Computed values

crystal, case, theory, min. Hf-O bond distance [angstrom], longest Hf–O bond length [angstrom], hafnium–oxygen bond distance to the adsorbate [angstrom]
"hydroxylated monoclinic HfO2(-111), with 2.3 terminal OH and 2.3 bridging OH per nm²", "surface Hf atom (bonded to 6 O, and to O of the adsorbate; 1.7 Å below the adsorbate-free surface's top heavy atom; one of 3 alike) beside intact adsorbed dicobalt hexacarbonyl tert-butylacetylene, coverage 0.76 per nm²", r2SCAN+rVV10, 2.01, 2.23, 2.62